We ran LAK on r2SCAN geometries on an H atom (of a hydroxyl; nearest O at 0.985 and 1.97 Å; its O has Ga at 1.89 Å (which has 4 O), Ga at 1.99 Å (5 O)) at interstitial H (charge +1; as a hydroxyl; nearest metals Ga at 2.4 Å, Ga at 2.5 Å, Ga at 2.8 Å, Ga at 3.3 Å and Ga at 3.3 Å) in amorphous form of Ga2O3 (remark: such values missed their lab check, which had only other elements; a learned potential made the glass; includes a lasting rearrangement of the glass) and found that its C_Q (e²qQ/h) of ²H is 0.234 MHz and its EFG tensor asymmetry is 0.09.

When an O atom (neighbours In at 2.08 Å (which has 5 O), In at 2.09 Å (5 O), In at 2.14 Å (6 O); 2.43 Å from the defect) at an O vacancy holding one H (charge +1; as H on metal; the missing O was bonded to 3 In and 1 Ga; nearest metals Ga at 1.9 Å, In at 2.2 Å, In at 2.5 Å, In at 2.8 Å and In at 3.2 Å) in amorphous In-Ga oxide (In:Ga = 1:1) is calculated with HSE06 ΔSCF on r2SCAN geometries (remark: not checked against measurements; a learned potential made the glass; without the cell's charged background, about 0.2 eV higher per unit of positive charge), the O 1s XPS binding energy shift vs. the mean over O atoms in the defect-free film is -0.32 eV.